{"formula": "SiH3 adsorbed on Si-terminated tetragonal MoSi2(112) precovered with 1.8 C6H6 per nm²", "case": "1.65 nm² cell", "xc": "rev-vdW-DF2", "remark": "this method missed its lab check on clean surfaces; an adsorbed state may be short-lived; the clean surface's cell may differ in width", "change in adsorption energy relative to the clean surface (positive = weaker binding) [eV]": 0.19}
{"formula": "reaction Al(dmap)(CH3)2* → Al(CH3)2* + dmap* on Ni(111)", "case": "dmap: 1-dimethylamino-2-propoxide", "xc": "harmonic transition-state theory on r2SCAN+rVV10//rev-vdW-DF2", "remark": "the same calculation in rev-vdW-DF2 missed its lab check on barriers; only an estimate, as no saddle converged; further bonds break past the saddle", "log10 of the reverse rate constant in s⁻¹ at 300 °C, per site at unit coverages": 1.2, "base-10 logarithm of the reactive sticking coefficient at 300 °C": -1.6}
{"formula": "gas-phase abstraction Ni(Me-amd)2 + OH → Ni(CH3NC(CH3)NCH2)(Me-amd) + H2O", "case": "Me-amd: N,N'-dimethylacetamidinate", "xc": "ωB97X-D3(BJ)", "d(O–H) of the new bond in the second product [angstrom]": 0.96, "second-product Mayer bond order for the newly created O–H bond": 1.00, "Hirshfeld charge on O in the second product [e]": -0.33}
{"formula": "amorphous In-Zn mixed oxide with a molar In-to-Zn ratio of 2:1", "case": "O atom (of a hydroxyl; neighbours Zn at 2.02 Å (which has 4 O), Zn at 2.13 Å (5 O), In at 2.24 Å (6 O); H at 0.982 Å; 0.98 Å from the defect) at interstitial H (charge +1; as a hydroxyl; nearest metals Zn at 2.3 Å, In at 2.6 Å, In at 2.6 Å, Zn at 2.6 Å and In at 2.9 Å), 1 eV broadening applied, energy calibrant: measured ZnO peak", "xc": "r2SCAN with half a core hole", "remark": "such values missed their lab check; a learned potential made the glass", "photon energy at which the O K-edge absorption cross section first reaches 0.25 Mb [eV]": 534.12, "centre of gravity of the oxygen K-edge X-ray absorption spectrum over 528–548 eV [eV]": 539.82, "X-ray absorption peak energy E_p (O K edge, 1st of 3 peaks) [eV]": 536.4, "position of the 2nd of 3 oxygen K-edge absorption peaks [eV]": 537.8, "O K-edge absorption peak energy (3rd of 3 peaks) [eV]": 540.4}
{"formula": "bare tetragonal SrTiO3(001), SrO-ended", "case": "ordered monolayer of the carboxylic acid C9H18O2 (R-COOH → RCOO* + H*, R = octyl, H* on a surface anion), 4.95 molecules per nm², 3 per cell", "xc": "rev-vdW-DF2", "remark": "this kind of calculation missed its lab check; such changes were mostly too negative", "work function change upon coating (vacuum level shift, no band bending) [eV]": 1.98}
{"formula": "bare wurtzite ZnO(10-10) surface", "case": "F atom (bonded to 3 Zn of the surface) of the adsorbed product of the step WF5* → WF4* + F* (earlier: WF6 dissociates at its bond to F), θ = 0.75 nm⁻²", "xc": "HSE06 ΔSCF on r2SCAN+rVV10 geometries", "remark": "not checked against measurements; the product may have lower forms", "chemical shift ΔE_b of the fluorine 1s binding energy relative to fluorine bonded to tungsten in WF6 vapour [eV]": -3.33}
{"formula": "C-doped GaP (F-43m, 3.9×10²⁰ cm⁻³, 1.56% of Ga sites substituted)", "case": "without spin-orbit coupling, periodic arrangement of neutral dopant atoms, undoped bulk r2SCAN cell dimensions", "xc": "LAK on r2SCAN geometries", "remark": "not checked against measurements", "calculated intrinsic band gap of the host material [eV]": 2.251}
{"formula": "MoC", "sg": "P-6m2", "case": "interstitial Ta", "xc": "RPBE on r2SCAN geometries", "remark": "not checked against measurements; it pushes an atom of Mo off its site", "solution energy of Ta relative to bulk Ta [eV]": 8.13}